Calculated properties

Within HSE06, ST12 Ge (remark: doubtful: the step to a band edge, which was taken from another method's bands, may not hold here) is found to have a calculated smallest direct gap of 0.752 eV.
BiSb3Se3Te3 [Cm] was studied in r²SCAN, where its calculated smallest direct gap equals 0.275 eV.
The (010) surface plane of lithium carbide (LiC) [Immm] (16.9 Å film) was studied in HSE06@PBE, where its calculated smallest direct gap equals 4.093 eV.
Within PBEsol+D3, an In4GaAs2Sb3(010) slab [Cm] (4.4 Å film) is found to have a calculated smallest direct gap of 1.541 eV.